Calculated properties

Q: What does MACE-MPA-0 (machine-learned potential) give for tetragonal SrBaHfSnO6 (P4/mmm, tetragonal) (2 + 2 superlattice)?
A: The GH is 90.32 GPa, the isotropic Young's modulus in the Voigt–Reuss–Hill (VRH) scheme is 224.8 GPa, the C11 is 284.8 GPa, the C12 is 79.70 GPa, the C13 is 77.04 GPa and the C33 is 281.1 GPa.

Q: What does DFT (PBE) give for Ti5Nb (Cm)?
A: The average distance d_avg from Ti to the 12 nearest atoms is 2.921 angstrom.